Computed values

formula  case  functional  remark  result
clean TiN(100)  reaction Ru(tmm)(CO)3 → Ru(tmm)(CO)2* + CO* (Ru(tmm)(CO)3 = tricarbonyl(trimethylenemethane)ruthenium) at a full inhibitor layer of phenol (bound by phenol → C6H5O* + ½ H2; 5.6 per nm²), less one molecule per cell,, A = 1.78 nm², P = 10 Pa  transition-state theory on r2SCAN+rVV10  not checked against measurements; from a constrained structure, not a true saddle; with estimated vibrations  Arrhenius activation energy referenced to the adsorbed state at 250 °C 4.24 eV; log10 A (s⁻¹), reaction from the adsorbed state, 250 °C 11.3; decadic logarithm of the rate coefficient in s⁻¹ for reaction out of the adsorbed state at 250 °C -29.5; log10 of the reactive sticking coefficient at 250 °C -40.8
a-HfO₂ with an OH site density of 6.7 sites/nm²  reaction O-H* + CoCp(CO)2 → O-Co(CO)2* + CpH (CoCp(CO)2 = dicarbonyl(cyclopentadienyl)cobalt), A = 1.19 nm², P = 10 Pa  transition-state theory on r2SCAN+rVV10  this method missed its lab check on sticking probabilities; one patch of a glass that a learned potential made; other bonds change too; the saddle may be that of another motion; with estimated vibrations  log10 A (s⁻¹), reaction from the adsorbed state, 250 °C 13.1; decadic logarithm of the rate coefficient in s⁻¹ for reaction out of the adsorbed state at 250 °C -5.8
clean W(110)  reaction LaCp3 → C15H14La* + H* (by C-H scission; LaCp3 = tris(cyclopentadienyl)lanthanum) at a full inhibitor layer of aniline (bound by aniline → C6H6N* + ½ H2; 2.7 per nm²), less one molecule per cell,, slab cell with a surface area of 1.48 nm²  rev-vdW-DF2//r2SCAN+rVV10  not checked against measurements  ΔETS (vs. separated reactants) -1.20 eV; ETS − EIS, with the adsorbed state as initial state (IS) 0.46 eV; inhibitor-induced shift in transition-state energy (inhibited minus uninhibited surface, each at its best site) 1.75 eV; reaction energy before product desorption, relative to the separated reactants -2.15 eV
a-SiO₂ with an OH site density of 4.1 sites/nm²  tricarbonyl(trimethylenemethane)ruthenium adsorbed on a full inhibitor layer of phenylphosphonic acid (bound by PhPO3H2 + OH* → PC6H6O3* + H2O; 3.4 per nm²), less one molecule per cell,, slab cell with a surface area of 1.45 nm²  r2SCAN+rVV10  one patch of a glass that a learned potential made; the slab has a lower form  shortest hydrogen–oxygen distance, from the molecule to an inhibitor 2.25 Å; precursor Ru height above the top non-hydrogen atom of the undisturbed layer -0.2 Å; Q_Bader(adsorbate) 0.00 e
clean Ru(0001)  reaction Ru(tmm)(CO)3 → Ru(tmm)(CO)2* + CO* (Ru(tmm)(CO)3 = tricarbonyl(trimethylenemethane)ruthenium) at a full inhibitor layer of benzoic acid (bound by PhCOOH → C7H5O2* + ½ H2; 1.9 per nm²), less one molecule per cell,, slab cell with a surface area of 1.57 nm²  rev-vdW-DF2//r2SCAN+rVV10  not checked against measurements; from a constrained structure, not a true saddle  ΔETS (vs. separated reactants) -3.24 eV; ETS − EIS, with the adsorbed state as initial state (IS) 0.12 eV; inhibitor-induced shift in transition-state energy (inhibited minus uninhibited surface, each at its best site) 0.10 eV
clean Cu(111)  reaction Ru(tmm)(CO)3 → Ru(CO)3* + tmm* (Ru(tmm)(CO)3 = tricarbonyl(trimethylenemethane)ruthenium) at a full inhibitor layer of p-toluidine (bound by toluidine → C7H8N* + ½ H2; 4.0 per nm²), less one molecule per cell,, slab cell with a surface area of 1.48 nm²  optB88-vdW//r2SCAN+rVV10  not checked against measurements; the inhibitors move aside, over an unknown barrier  reaction energy before product desorption, relative to the separated reactants 0.04 eV